DFT results

Q: What does r²SCAN+rVV10 give for CdHgS₂ in P2₁/m, no. 11?
A: The mean Bader atomic volume of mercury is 24.7 Å^3, the mean Bader atomic volume of cadmium is 19.5 Å^3 and the mean Bader atomic volume of sulfur is 26.4 Å^3.

Q: What does r²SCAN+rVV10 shifted to the HSE06 gap give for FrAsS₃ in Immm, no. 71?
A: The calculated excess of the optical onset over the energy gap is 0.28 eV, the photon energy at which the direct absorption coefficient reaches 10 μm⁻¹ is 3.13 eV, the α_direct at λ = 589 nm is 0.00 per μm and the limiting efficiency of a 0.5-micrometre-thick solar cell based on the direct absorption spectrum is 7.7 %.

Q: What does DFT (r2SCAN) give for Nb₃MnMg₄N₈ in R3̄m, no. 166?
A: The CIE 1976 lightness is 54, the CIELAB red-green coordinate a* is 10, the CIE 1976 b* coordinate is -10 and the metric chroma C*ab is 14.

Q: What does DFT (r2SCAN) give for Cu₃NaTe₂ in R3̄m, no. 166?
A: The r2SCAN gap without SOC is 0.62 eV.